compound & space group & case & method & remark & result \\
\hline
monoclinic HfO2(010) between Mo(110) electrodes & - & O atom (bonded to 2 Hf at 2.09 to 2.72 Å and 3 Mo at 2.12 to 2.16 Å; 1.4 Å outside the electrode's outer plane) in a stack & PBEsol ΔSCF on r2SCAN geometries & atoms' shifts narrowly missed their lab check; one small model of the interface; the oxide's binding energies are probably too high & core-level O 1s binding energy (from the Fermi level, calibrated to one measured line) 531.41 eV \\
clean Ge(001)-(2×1) & - & reaction SiCl2(g) → SiCl2* (addition to dangling bonds; the Si atom bridges the two sites) at neighbouring atoms of two dimers in one row (bare Ge and bare Ge), 2.56 nm² supercell & r2SCAN+rVV10 & - & zero-point correction to the reaction energy (from the separated reactants to the product) 0.06 eV \\
uncharged aqueous species [ReOF5(H2O)] & - & singlet complex with a pentagonal-bipyramidal structure & B3LYP-D4/C-PCM with no outer waters & - & shortest bond length from Re to F 1.894 Å; longest bond length from Re to F 1.915 Å; bond length from Re to oxo 1.676 Å; bond length from Re to water 2.170 Å \\
a parallel bilayer of H-MoTe2 in AbA BcB stacking & - & at -1% biaxial strain, sites lettered from the bottom, anions in capitals & rev-vdW-DF2 & not checked against measurements; sensitive to the choice of valence shells & interlayer spacing between the facing atomic planes 3.465 Å \\
EtOH adsorbed on α-cristobalite SiO2(101) with 4.9 F per nm² & - & coverage 0.61 per nm², intact & r2SCAN+rVV10 & - & net Bader charge on the adsorbate 0.02 e; vacuum level shift on adsorption -0.32 eV \\
bare Ru(0001) & - & surface Ru atom (bonded to H and 9 Ru, and to C and Si of the adsorbate; level with the adsorbate-free surface's top heavy atom) beside reacted SiMe2Cl2 (split into C2H6ClSi (on Ru) and Cl (on Ru)), coverage 0.99 per nm² & r2SCAN+rVV10 & other products may be lower & bond length Ru-H 2.04 Å; shortest bond length Ru-Ru 2.60 Å; longest bond length Ru-Ru 2.76 Å; bond length Ru-C (to the adsorbate) 2.60 Å; bond length Ru-Si (to the adsorbate) 2.82 Å \\
zinc-blende InP & F-43m & C on P's site, in the growth that favours it most, with chemical potentials relative to the elements of 0 eV for C and -0.71 eV for P & r2SCAN+rVV10 with HSE06 band edges & not checked against measurements & formation energy with Fermi level at valence band top (charge -1) 3.12 eV; formation energy with Fermi level in mid gap 2.41 eV \\
Cu adatom on pseudomorphic 2 ML Ti/Ta(110) & - & - & transition-state theory on RPBE with PBEsol's prefactor & not checked against measurements; the added element's arrangement is assumed & rate per path of hopping in the easiest direction (25 °C) 1e+09 s⁻¹; rate per path of hopping in the easiest direction (100 °C) 4.6e+09 s⁻¹; rate per path of hopping in the easiest direction (250 °C) 2.6e+10 s⁻¹; rate per path of hopping in the easiest direction (400 °C) 6.6e+10 s⁻¹ \\
CHCCHCHCCH(a) → CHCCHCHC(a) + CH(a) on the tungsten (110) surface & - & - & harmonic transition-state theory on rev-vdW-DF2 & this method missed its lab check on barriers & log10 of the forward rate constant in s⁻¹ (200 °C) 3.0; log10 of the forward rate constant in s⁻¹ (300 °C) 4.8; log10 of the forward rate constant in s⁻¹ (400 °C) 6.1; log10 of the backward rate constant in s⁻¹ (300 °C, per site at unit coverages) 3.4; log10 of the reaction probability per collision from the gas (300 °C) 0.0 \\
amorphous In-Ga-Zn-O (In:Ga:Zn = 2:3:1) & - & O atom (bonded to 1 In, 1 Ga and 2 Zn; 2.89 Å from the defect) at interstitial H (charge -1; as H on metal; nearest metals Zn at 1.6 Å, Ga at 1.9 Å, Zn at 2.3 Å, Ga at 2.8 Å and Ga at 3.0 Å) & HSE06 on r2SCAN geometries & such values missed their lab check; a learned potential made the glass; usually not the lowest form at this charge & quadrupole coupling C_Q of ¹⁷O 3.14 MHz \\
clean (0001) surface of cobalt & - & reaction C6H17N2Si* + H2 → SiMe2(NMe2)2 + H* at a full inhibitor layer of bis(dimethylamino)dimethylsilane (bound by SiMe2(NMe2)2 → SiC6H17N2* + ½ H2; 0.7 per nm²), surface cell area 1.47 nm² & rev-vdW-DF2//r2SCAN+rVV10 & r2SCAN+rVV10 missed its lab check on layers' densities and losses; a higher saddle may lie on the way; includes a rearrangement of the surface & activation barrier (from the adsorbed state) 0.46 eV \\
an isolated pair of neutral V and As atoms & - & lowest electronic state found, relative to the separate atoms & scalar-relativistic PBE0 & not checked against measurements & interaction energy (0.6 Å apart) 696.1 eV; interaction energy (0.7 Å apart) 419.1 eV; interaction energy (0.8 Å apart) 264.1 eV; interaction energy (0.9 Å apart) 167.8 eV; interaction energy (1 Å apart) 106.4 eV; interaction energy (1.1 Å apart) 67.37 eV \\
hexagonal hafnium metal (Hf) & P63/mmc, no. 194 & H_i center, other low-energy H position, CN = 6 (Hf), 2.23 Å to the nearest regular Hf lattice site & r2SCAN+rVV10 on rescaled r2SCAN geometries & not checked against measurements & relative energy (above r2SCAN's most stable site, which has H next to 4 Hf; without zero-point energy) 0.08 eV \\
cubic LiRh2Ge & Fm-3m, no. 225 & cell and coordinates from the r²SCAN meta-GGA & r2SCAN meta-GGA & - & ballistic conductance per area (across the (001) plane) 0.696 ×10¹⁵ S/m²; ballistic conductance per area (across the (110) plane) 0.675 ×10¹⁵ S/m²; ballistic conductance per area (across the (111) plane) 0.684 ×10¹⁵ S/m² \\
single Cl-for-O substitution in an amorphous oxide with cation composition In:Ga:Zn = 1:3:6 & - & mean over sites, E_F = E_CBM, vs. ½Cl2 and ½O2 & DD-PBE0 & a learned potential made the glass; not checked against measurements & formation energy (charge +1) 2.27 eV \\
*CH3CHC(C)O → *CH2CHC(C)O + *H over Mo(321) & - & - & harmonic transition-state theory on optB88-vdW//rev-vdW-DF2 & the same calculation in rev-vdW-DF2 missed its lab check on barriers & log10 of the forward rate constant in s⁻¹ (200 °C) 9.6; log10 of the forward rate constant in s⁻¹ (300 °C) 10.2; log10 of the forward rate constant in s⁻¹ (400 °C) 10.7; log10 of the backward rate constant in s⁻¹ (300 °C, per site at unit coverages) 3.1 \\
β-trisilicon tetranitride & - & Si_N–O_i center, charge 0, spin 1/2, on the N site with 3 Si at a mean 1.74 Å, about C1 symmetry, nucleus: Si with 1 O at 1.65 Å and 3 N at 1.70 to 1.81 Å, 2.64 Å from the atom with the most spin & DD-PBE0 on HSE06 geometries & this charge is never the stable one & net spin on the atom (in its Voronoi cell) 0.040 electrons \\
unsupported 8-cation-layer (010) slab cleaved from ferroelectric o-Hf0.5Zr0.5O2 (Pca21) & - & polar c axis, alternating Hf/Zr planes, 2 × (O → 2 F) per 27 Å² surface cell on each side & r2SCAN+rVV10 & not checked against measurements & polar displacement in the film's middle as a share of the bulk's (along the bulk's direction) 80 %; polar displacement of the cations relative to the anions in the film's middle (in-plane magnitude) 0.232 Å; polar displacement of the cations relative to the anions in the film's middle (out-of-plane magnitude) 0.000 Å \\
BF2 + I⁻ channel of DEA to gaseous BF2I & - & - & PBE0-D3(BJ)//ωB97X-D3(BJ) & not checked against measurements & thermochemical threshold energy at 0 K 0.54 eV \\
Si0.5Ge0.5(100)-(2×1) with one H per dimer atom, after substituting I for 6.5 H per nm² & - & reaction H(surface) + HI(g) → I(surface) + H2(g), 1.23 nm² supercell & rev-vdW-DF2//r2SCAN+rVV10 & r2SCAN+rVV10 missed its lab check on metals; one random arrangement of the alloy & mean reaction energy (from zero up to this coverage) -0.86 eV; mean reaction energy (from 4.9 per nm² up to this coverage) -0.61 eV \\
gas-phase reaction Te(CF3)Cl → TeCl + CF3 & - & - & a collision-limit estimate on ωB97M(2)//PBE0-D3(BJ) & not checked against measurements; spin-orbit coupling is treated only roughly & log10 of an upper bound on the high-pressure rate constant in s⁻¹ (200 °C) -4.6; log10 of an upper bound on the high-pressure rate constant in s⁻¹ (300 °C) -0.6; log10 of an upper bound on the high-pressure rate constant in s⁻¹ (400 °C) 2.1 \\
elementary step MoO2Br* + * → MoOBr* + O* on Mo3Si(110) with Si termination & - & - & r2SCAN+rVV10//rev-vdW-DF2 & the same calculation in rev-vdW-DF2 missed its lab check & activation barrier from the adsorbed reactant 0.81 eV \\
Ni impurity at the Σ5 (210)[001] symmetric tilt grain boundary in face-centered cubic Rh & - & 1 solute atom per 0.81 nm² & r2SCAN meta-GGA & only its sign was checked against measurements; the host has moments that may be an artifact & Rice-Wang change in the work of separation per solute atom (negative if embrittling) (solute left where the cleavage finds it) 0.10 eV; change in the work of separation per area (solute left where the cleavage finds it) 0.02 J/m² \\
bare RuAl(110) & - & surface Ru atom (bonded to 2 H, 6 Al and 4 Ru; 0.1 Å above the adsorbate-free surface's top heavy atom) beside intact adsorbed H2, coverage 1.00 per nm² & RPBE ΔSCF on r2SCAN+rVV10 geometries & its lab check passed, but had no case like this; partly dissociated, with a bond stretched by over 18% & core-level Ru 3d5/2 binding-energy shift (relative to the substrate's own line) 0.34 eV \\
In2O3 (amorphous) & - & In atom (bonded to 6 O at 2.07 to 2.28 Å), melt-quench model no. 4, without defects & LAK on r2SCAN geometries & such values missed their lab check, which had only other elements; a learned potential made the glass & quadrupole coupling C_Q of ¹¹⁵In -190 MHz \\
a shorted capacitor of polar (Pca21) Hf0.5Zr0.5O2 (001) between Ti-ended TiN(111) electrodes & - & 8 cation planes thick, ordered alloy, rock-salt TiN strained to fit the film, abrupt single-domain model, polarization counted from cubic fluorite, with 1/2 O added for each outermost cation at its top interface, polarized toward the top interface & r2SCAN+rVV10 & not checked against measurements; the reference film became distorted at an interface; includes any change in the interface's reconstruction & energy change from the stoichiometric interface (relative to O2 at 0 K, uncorrected) -5.46 eV per O added \\
thermal ALD of Ni2Si on Ni-terminated δ-Ni2Si(100) (axes b < a < c) from Ni(tmeda)Cl2, then SiH3CH3 & - & doses: 10 Pa for 2 s then 100 Pa for 10 s, with 5 s purges, tmeda: tetramethylethylenediamine & a mean-field microkinetic model on RPBE//rev-vdW-DF2 (worse than guessing on published processes) & this model missed its lab check; growth from the precursor alone may be false; the model has no sink for the precursor's carbon, so any that stays limits growth; some by-products' volatility is assumed; the precursor may be bound too weakly, as this method favours another spin; saturation is unsure, as dense layers rebuild the surface; self-limited growth, off the film's composition; the amount may depend on the film's assumed reach & net Ni growth per cycle (100 °C) 17 atoms/nm²; net Si growth per cycle (100 °C) 33 atoms/nm²; net Ni growth per cycle (200 °C) 20 atoms/nm²; net Si growth per cycle (200 °C) 40 atoms/nm² \\
O-doped GaN (P63mc, 1.39% of N sites substituted, 6.1×10²⁰ cm⁻³) & - & periodic neutral impurities, r2SCAN lattice of the undoped host & r2SCAN meta-GGA & not checked against measurements & mean linear lattice strain if the cell were freed 0.111 %; lattice strain along c if the cell were freed 0.158 %; lattice strain perpendicular to c if the cell were freed 0.088 %; linear lattice strain per dopant density 1.82 Å³; calculated change in the band gap from the dopants' lattice strain alone -0.025 eV \\
monoclinic HfO2 & P21/c & Mn on Hf's site, charge -1, spin 2, about C1 symmetry, nucleus: O with 3 Hf at 2.06 to 2.11 Å, 2.72 Å from the atom with the most spin & HSE06 hybrid DFT & - & net p spin on the atom (in its PAW sphere) 0.011 electrons \\
HNMe2 adsorbed on bare wurtzite ZnO(10-10) & - & 0.75 intact molecules per nm² & rev-vdW-DF2//r2SCAN+rVV10 & - & adsorption energy (negative if bound) -1.60 eV \\
tetragonal pentamolybdenum trisilicide (Mo5Si3) & I4/mcm, no. 140 & V_Si center, Wyckoff multiplicity 4, site symmetry 422 & RPBE + dilute-defect thermodynamics with r2SCAN vibrations & the same calculation in r2SCAN missed its lab check on diffusion in compounds & log10 of the equilibrium concentration per lattice site at 400 °C (stoichiometric crystal) -10.4; log10 of the equilibrium concentration per lattice site at 400 °C (0.2 at.% excess Mo) -7.0; log10 of the equilibrium concentration per lattice site at 400 °C (0.2 at.% excess Si) -14.4 \\
gaseous TaF2(OH) & - & name: difluoro(hydroxo)tantalum & CCSD(T)//ωB97X-D3(BJ) & not checked against measurements & vertical ionization energy 7.64 eV; adiabatic ionization energy 7.57 eV; adiabatic electron affinity 0.54 eV; anion vertical detachment energy 1.15 eV \\